1. MnAgZn (P4/nmm, No. 129), neutral carbon interstitial defect, simulation box of 24 atoms: r²SCAN displacement d_max of the most displaced host atom 0.497 Å
2. GaAl4N5 (Cm), neutral F interstitial, 50-atom cell: r²SCAN displacement d_max of the most displaced host atom 0.152 Å
3. FeSb4 (C2221), neutral N interstitial, 30-atom cell: r²SCAN displacement d_max of the most displaced host atom 0.425 Å
4. B4P2AsSb (P-4m2, No. 115), neutral phosphorus self-interstitial, simulation box of 32 atoms: r²SCAN displacement d_max of the most displaced host atom 0.925 Å
5. β-PtO2, neutral hydrogen interstitial defect, simulation box of 24 atoms: r²SCAN displacement d_max of the most displaced host atom 0.098 Å
6. TaNb2MoGe8 (Pm, No. 6), neutral tantalum self-interstitial, simulation box of 24 atoms: r²SCAN displacement d_max of the most displaced host atom 0.380 Å
7. HfSn2GeO8 (Cm), neutral Hf interstitial, 36-atom cell: HSE displacement d_max of the most displaced host atom 3.296 Å
8. La2Pd4GaAs3 (P-4m2, No. 115), neutral boron interstitial defect, simulation box of 30 atoms: r²SCAN displacement d_max of the most displaced host atom 0.805 Å
9. CdHg3ZnS5 (Cm), neutral Hg interstitial, 30-atom cell: r²SCAN displacement d_max of the most displaced host atom 1.393 Å
10. Ta2CrPd9 (P4/mmm, No. 123), neutral boron interstitial defect, simulation box of 24 atoms: r²SCAN displacement d_max of the most displaced host atom 0.166 Å
11. RbScSe2O6 (P63mc, No. 186), neutral missing oxygen atom (3-fold site), simulation box of 40 atoms: HSE displacement d_max of the most displaced host atom 0.290 Å
12. BeHg6Te7 (R3, No. 146), neutral missing tellurium atom (site 2 of 3), simulation box of 28 atoms: GGA-PBEsol displacement d_max of the most displaced host atom 0.992 Å
13. MgPt5Ag2 (C2/m, No. 12), neutral boron interstitial defect, simulation box of 32 atoms: r²SCAN displacement d_max of the most displaced host atom 0.144 Å
14. KNa2P (Pmmn, No. 59), neutral fluorine interstitial defect, simulation box of 32 atoms: r²SCAN displacement d_max of the most displaced host atom 0.542 Å
15. YCuAs2 (C2/m, No. 12), neutral oxygen interstitial defect, simulation box of 32 atoms: r²SCAN displacement d_max of the most displaced host atom 0.667 Å
16. Y2PdGa7 (P4mm, No. 99), neutral gallium self-interstitial, simulation box of 30 atoms: GGA-PBEsol displacement d_max of the most displaced host atom 1.251 Å
17. Cd4SSeTe2 (Amm2, No. 38), neutral fluorine interstitial defect, simulation box of 32 atoms: r²SCAN displacement d_max of the most displaced host atom 0.273 Å
18. BaCaAu2As2 (P-3m1, No. 164), neutral barium self-interstitial, simulation box of 24 atoms: r²SCAN displacement d_max of the most displaced host atom 3.392 Å
19. HfNiAl5 (P4/mmm, No. 123), neutral nickel self-interstitial, simulation box of 28 atoms: r²SCAN displacement d_max of the most displaced host atom 0.036 Å
20. Ba3Au4Al4 (I-42m, No. 121), neutral aluminum self-interstitial, simulation box of 33 atoms: r²SCAN displacement d_max of the most displaced host atom 1.041 Å
21. SnSiO3 (R-3, No. 148), neutral oxygen self-interstitial, simulation box of 30 atoms: r²SCAN displacement d_max of the most displaced host atom 0.190 Å
22. MgZn2WO6 (R3, No. 146), neutral hydrogen interstitial defect, simulation box of 40 atoms: r²SCAN displacement d_max of the most displaced host atom 1.332 Å
23. RhPO5 (C2/c, No. 15), neutral phosphorus self-interstitial, simulation box of 28 atoms: r²SCAN displacement d_max of the most displaced host atom 0.899 Å
24. eldfellite (NaFeS2O8), neutral hydrogen interstitial defect, simulation box of 36 atoms: r²SCAN (remark: not the ground state) displacement d_max of the most displaced host atom 0.373 Å
25. In5AsSb4 (Cm, No. 8), neutral hydrogen interstitial defect, simulation box of 30 atoms: r²SCAN displacement d_max of the most displaced host atom 0.539 Å
26. V6FeIr (Pm-3), neutral N interstitial, 32-atom cell: r²SCAN displacement d_max of the most displaced host atom 0.382 Å
27. Ca2N (R-3m, No. 166), neutral oxygen interstitial defect, simulation box of 36 atoms: r²SCAN displacement d_max of the most displaced host atom 0.275 Å
28. Sn4Ge2S3Te3 (Pm, No. 6), neutral sulfur self-interstitial, simulation box of 24 atoms: r²SCAN displacement d_max of the most displaced host atom 0.837 Å
29. CsNaPbF6 (P312, No. 149), neutral hydrogen interstitial defect, simulation box of 27 atoms: HSE displacement d_max of the most displaced host atom 1.879 Å
30. PbGe2Br6 (R-3m, No. 166), neutral lead antisite on the germanium site, simulation box of 36 atoms: r²SCAN+rVV10 (remark: doubtful: the cells may differ in a second way, such as a distortion that only some of them made, so their differences needn't come from the stated change) displacement d_max of the most displaced host atom 0.190 Å
31. Mg4SnSiO8 (P3m1, No. 156), neutral tin self-interstitial, simulation box of 42 atoms: HSE displacement d_max of the most displaced host atom 2.489 Å
32. Hg2Zn5Te7 (R3m, No. 160), neutral tellurium self-interstitial, simulation box of 42 atoms: r²SCAN displacement d_max of the most displaced host atom 1.480 Å